Calculated properties

At the PBEsol level, Zr diffusion along the Σ5 (210)[001] symmetric tilt grain boundary in fcc Cu (remark: the same calculation in r2SCAN missed its lab check; may depend on the cell's width) shows an activation energy in the easiest direction minus the bulk value of 0.10 eV and an activation energy in the easiest direction minus the bulk value, plus the segregation energy of -1.40 eV.
At the r2SCAN level, Re diffusion along the Σ7 (21-30)[0001] symmetric tilt grain boundary in hcp Ru (remark: this method missed its lab check; may depend on the cell's width) shows an activation energy in the easiest direction minus the bulk value of -2.86 eV and an activation energy in the easiest direction minus the bulk value, plus the segregation energy of -3.01 eV.
According to PBEsol, Nb self-diffusion along the Σ3 (112)[1-10] symmetric tilt grain boundary in bcc Nb (remark: the same calculation in r2SCAN missed its lab check; may depend on the cell's width) has an activation energy in the easiest direction minus the bulk value of -0.33 eV.
At the PBEsol level, Pd diffusion along the coincidence interface of Cu(111) with Ti-terminated TiN(111) (matched at 4:3 surface cells, rotated by 30°, TiN strained by -2.4% and -2.4%) (remark: the same calculation in r2SCAN missed its lab check; an idealized interface; may depend on the cell's width) shows an activation energy in the easiest direction minus the bulk value of -0.47 eV and an activation energy in the easiest direction minus the bulk value, plus the segregation energy of -0.74 eV.